## ordered Zr2As0.5P0.5 (space group Imma, orthorhombic)
MACE-MPA-0 (machine-learned potential) results
shear modulus (Hill average): 67.36 GPa
Young's modulus (Hill average): 176.9 GPa
highest zone-centre vibration of the computed cell: 305.0 cm⁻¹
energy of mixing from Zr2As and Zr2P in the P4/nmm structure: 14.02 meV/atom
Poisson's ratio (Hill average): 0.313
longitudinal speed of sound in a polycrystal: 5.948 km/s

## Ta2SiC (space group P6_3/mmc, hexagonal)
MACE-MPA-0 (machine-learned potential) results
shear modulus (Hill average): 121.0 GPa
Young's modulus (Hill average): 310.5 GPa
elastic constant C11: 374.3 GPa
elastic constant C12: 156.5 GPa
elastic constant C13: 185.2 GPa
elastic constant C33: 347.5 GPa

## Ba2SrCaSb2 (space group P-4m2, tetragonal)
PET-MAD-S 1.6 (machine-learned potential) results
shear modulus (Hill average): 17.87 GPa
Young's modulus (Hill average): 44.52 GPa
elastic constant C11: 47.92 GPa
elastic constant C12: 17.45 GPa
elastic constant C13: 17.36 GPa
elastic constant C33: 64.50 GPa

## SrCa2Sb2 (space group P-3m1)
PET-OMat-S+D3(BJ) (machine-learned potential) results
shear modulus (Hill average): 16.78 GPa
Young's modulus (Hill average): 42.88 GPa
elastic constant C11: 60.78 GPa
elastic constant C12: 26.41 GPa
elastic constant C13: 25.74 GPa
elastic constant C33: 31.33 GPa

## PbGe2 (space group I4_1/amd, tetragonal)
PET-MAD-S 1.6 (machine-learned potential) results
shear modulus (Hill average): 22.52 GPa
Young's modulus (Hill average): 58.88 GPa
elastic constant C11: 83.83 GPa
elastic constant C12: 29.70 GPa
elastic constant C13: 38.96 GPa
elastic constant C33: 74.93 GPa

## Rb3TeH (space group Pm-3m, cubic)
DFT-PBEsol results
shear modulus (Hill average): 10.89 GPa
Young's modulus (Hill average): 26.21 GPa
elastic constant C11: 32.92 GPa
elastic constant C12: 5.62 GPa
elastic constant C44: 9.36 GPa

## TiSi4C5 (space group I-4m2, tetragonal)
DFT-PBEsol results
shear modulus (Hill average): 103.7 GPa
Young's modulus (Hill average): 266.7 GPa
elastic constant C11: 445.3 GPa
elastic constant C12: 38.50 GPa
elastic constant C13: 138.5 GPa

## Ba2MgCdPt4In2 (space group C222, orthorhombic)
SevenNet-0 (machine-learned potential) results
shear modulus (Hill average): 15.38 GPa
Young's modulus (Hill average): 42.77 GPa
highest zone-centre vibration of the computed cell: 216.2 cm⁻¹
energy of mixing from BaMgPt2In and BaCdPt2In in the I-4m2 structure: -0.917 meV/atom
Poisson's ratio (Hill average): 0.391
longitudinal speed of sound in a polycrystal: 2.970 km/s

## Cd6STe5 (space group P-3m1, trigonal)
MACE-MPA-0 (machine-learned potential) results
shear modulus (Hill average): 16.66 GPa
Young's modulus (Hill average): 44.49 GPa
elastic constant C11: 65.05 GPa
elastic constant C12: 36.13 GPa
elastic constant C13: 33.81 GPa
elastic constant C33: 68.20 GPa

## TaTiGe (space group P-62m)
DFT-PBEsol results
shear modulus (Hill average): 87.86 GPa
Young's modulus (Hill average): 227.1 GPa
elastic constant C11: 290.4 GPa
elastic constant C12: 119.3 GPa
elastic constant C13: 141.8 GPa
elastic constant C33: 255.0 GPa

## CaZn4O5 (space group C2/m, monoclinic)
MACE-MPA-0 (machine-learned potential) results
shear modulus (Hill average): 54.39 GPa
Young's modulus (Hill average): 144.8 GPa
Poisson's ratio (Hill average): 0.331
longitudinal speed of sound in a polycrystal: 6.103 km/s
transverse speed of sound in a polycrystal: 3.069 km/s
elastic Debye temperature: 461.1 K

## La2AsS (space group P4/mmm, tetragonal)
SevenNet-0 (machine-learned potential) results
shear modulus (Hill average): 27.80 GPa
Young's modulus (Hill average): 74.10 GPa
elastic constant C11: 109.8 GPa
elastic constant C12: 72.48 GPa
elastic constant C13: 36.76 GPa
elastic constant C33: 152.1 GPa

## Sc2PbSnO6 (space group R-3, rhombohedral)
DFT-PBEsol results
shear modulus (Hill average): 58.99 GPa
Young's modulus (Hill average): 154.2 GPa
elastic constant C11: 241.2 GPa
elastic constant C12: 112.4 GPa
elastic constant C13: 71.78 GPa

## Zr4PtGa (space group I422, tetragonal)
PET-OMat-S (machine-learned potential) results
shear modulus (Hill average): 27.23 GPa
Young's modulus (Hill average): 75.42 GPa
elastic constant C11: 149.3 GPa
elastic constant C12: 99.32 GPa
elastic constant C13: 84.85 GPa
elastic constant C33: 147.5 GPa

## MgZrAg (space group P4/nmm)
EAM (force field) results
remark: doubtful: it relaxed to a cell whose proportions differ from the given one's by over 8%
shear modulus (Hill average): 18.49 GPa
Young's modulus (Hill average): 50.89 GPa
elastic constant C11: 73.20 GPa
elastic constant C12: 69.63 GPa
elastic constant C13: 65.96 GPa
elastic constant C33: 69.64 GPa

## CuCd2InS4 (space group I-42m)
DFT-PBEsol results
shear modulus (Hill average): 21.64 GPa
Young's modulus (Hill average): 58.70 GPa
elastic constant C11: 83.19 GPa
elastic constant C12: 59.35 GPa
elastic constant C13: 60.24 GPa

## KYIn2I2Cl4 (space group P1, triclinic)
PET-OMAD-S (machine-learned potential) results
shear modulus (Hill average): 3.65 GPa
Young's modulus (Hill average): 9.58 GPa
highest zone-centre vibration of the computed cell: 248.1 cm⁻¹
Poisson's ratio (Hill average): 0.313
longitudinal speed of sound in a polycrystal: 1.949 km/s
transverse speed of sound in a polycrystal: 1.017 km/s

## rock salt barium monotelluride (space group Fm-3m, cubic)
DFT-r2SCAN results
shear modulus (Hill average): 17.98 GPa
Young's modulus (Hill average): 45.14 GPa
elastic constant C11: 73.03 GPa
elastic constant C12: 9.61 GPa
elastic constant C44: 12.06 GPa
highest zone-centre vibration of the computed cell: 100.7 cm⁻¹

## Hg2SnGeAs4 (space group I-4)
PET-MAD-S 1.6 (machine-learned potential) results
shear modulus (Hill average): 25.70 GPa
Young's modulus (Hill average): 67.38 GPa
elastic constant C11: 82.30 GPa
elastic constant C12: 48.91 GPa
elastic constant C13: 48.52 GPa
elastic constant C33: 77.86 GPa

## La2AsTe (space group R-3m, rhombohedral)
SevenNet-l3i5 (machine-learned potential) results
shear modulus (Hill average): 24.42 GPa
Young's modulus (Hill average): 63.90 GPa
elastic constant C11: 88.30 GPa
elastic constant C12: 33.70 GPa
elastic constant C13: 45.45 GPa
elastic constant C33: 73.94 GPa

## calcium nitride bromide (space group R-3m, rhombohedral)
PET-OMAD-S (machine-learned potential) results
shear modulus (Hill average): 38.79 GPa
Young's modulus (Hill average): 95.04 GPa
highest zone-centre vibration of the computed cell: 447.4 cm⁻¹
Poisson's ratio (Hill average): 0.225
longitudinal speed of sound in a polycrystal: 5.470 km/s
transverse speed of sound in a polycrystal: 3.258 km/s

## Mn2GaSi (space group P4/mmm, tetragonal)
DFT-HSE06 results
remark: doubtful
shear modulus (Hill average): 24.54 GPa
Young's modulus (Hill average): 64.14 GPa
elastic constant C11: 103.2 GPa
elastic constant C12: 19.68 GPa
elastic constant C13: 32.24 GPa
elastic constant C33: 128.1 GPa

## CoNi4Al5 (space group P4/mmm)
EAM (force field) results
shear modulus (Hill average): 25.32 GPa
Young's modulus (Hill average): 70.43 GPa
elastic constant C11: 112.7 GPa
elastic constant C12: 104.9 GPa
elastic constant C13: 104.7 GPa
elastic constant C33: 112.6 GPa

## Mg3Ir2RhSn3 (space group P-62m, hexagonal)
PET-OMAD-S (machine-learned potential) results
shear modulus (Hill average): 53.20 GPa
Young's modulus (Hill average): 139.1 GPa
elastic constant C11: 209.3 GPa
elastic constant C12: 111.8 GPa
elastic constant C13: 82.73 GPa
elastic constant C33: 141.6 GPa